Simulation summary

RbHS (space group P21/m), neutral H self-interstitial (H_i), simulation box of 36 atoms / HSE06 / calculated largest energy gap near the Fermi level 4.214 eV / calculated E_gap (HOMO-LUMO) 0.000 eV
lead tin sulfide (PbSn2S3) (space group P-1), neutral S vacancy (VS) (site 1 of 3), simulation box of 36 atoms / HSE06 / calculated largest energy gap near the Fermi level 1.326 eV / calculated E_gap (HOMO-LUMO) 1.326 eV
yttrium scandium indium nitride (Y3Sc2In2N7) (space group R3m) / PBEsol / calculated largest energy gap near the Fermi level 0.826 eV / calculated E_gap (HOMO-LUMO) 0.826 eV
LiScTl2F6 (space group Fm-3m), neutral Tl interstitial, 40-atom cell / HSE06 / calculated largest energy gap near the Fermi level 3.667 eV / calculated E_gap (HOMO-LUMO) 0.000 eV
ZrSiO4 (space group I41/amd), Sc substituting for Zr, 25% Sc / HSE06 / calculated largest energy gap near the Fermi level 6.305 eV / calculated E_gap (HOMO-LUMO) 0.000 eV; vs experiment: undoped ZrSiO4 (body-centred tetragonal, I41/amd): band gap 6.5 eV (approximate experimental value)
In2Al2PAs3 (space group Amm2), Se-on-As substitution (SeAs) (site 1 of 2), 1-in-12 replacement / PBEsol / calculated largest energy gap near the Fermi level 0.698 eV / calculated E_gap (HOMO-LUMO) 0.000 eV
barium vanadium oxide (Ba2V3O9) (space group P21) / HSE06 (remark: doubtful) / calculated largest energy gap near the Fermi level 2.886 eV
α-Ga2O3 (space group R-3c) / HSEsol / calculated largest energy gap near the Fermi level 4.549 eV / calculated E_gap (HOMO-LUMO) 4.549 eV; vs experiment: band gap 5.1 eV (α, corundum)